Simulation summary

Formula & Space group & Functional & Result \\
\hline
Si18BC16N & Pm, no. 6 & r²SCAN & incompressibility 221 GPa \\
InGa7N8 & Cm, no. 8 & r²SCAN & formation energy from the elements -0.55 eV/atom \\